Calculated properties

* FeInF6 in R-3: QSGW (remark: not the ground state) theoretical band gap 10.31 eV
* hawleyite (cadmium sulfide), -0.5% uniaxial strain along [001]: rVV10 theoretical minimum direct band gap 0.763 eV; vs observed: unstrained CdS (sphalerite, F-43m): band gap 2.42 eV (298 K)